Formula & Symmetry & Theory & Result \\
\hline
TcI₂Cl₂ & Immm & r²SCAN+rVV10 & nearest-neighbour Tc–Cl distance 2.32 Å; nearest-neighbour Tc–I distance 2.68 Å \\
MgZrIr₂ & Fm3̄m & r²SCAN & real part of the dielectric function at 633 nm -7.9; imaginary permittivity ε″ at 633 nm 12 \\
LaGdNi4In2 & Pmm2 & r²SCAN & average volume per atom 18.6 Å3/atom \\
MgZr₃NiIr₂Al₂ & Amm2 & r²SCAN & 4d-projected electron count per Zr site in the occupied bands 3.1; occupied Zr 4d band center relative to the Fermi level -2.55 eV; 3d-projected electron count per Ni site in the occupied bands 8.9; occupied Ni 3d band center relative to the Fermi level -2.11 eV; 5d-projected electron count per Ir site in the occupied bands 8.0; occupied Ir 5d band center relative to the Fermi level -3.16 eV \\
CaCoOsO₆ & P312 & r²SCAN+U & energy separation to the next valence band of the same spin 0.79 eV \\
Rb₃Fe₂Cl₈ & C2/m & r²SCAN+U+rVV10 & highest spin moment in any atom-centred sphere 3.72 μB \\
Ba₂CuScO₄ & P4/mmm & r²SCAN & ΔE(VB1–VB2) 0.00 eV \\
Ag₂Zn₅ & R3̄m & r²SCAN & 4d-projected electron count per Ag site in the occupied bands 9.9; occupied Ag 4d band center relative to the Fermi level -5.62 eV; 3d-projected electron count per Zn site in the occupied bands 10; occupied Zn 3d band center relative to the Fermi level -8.08 eV \\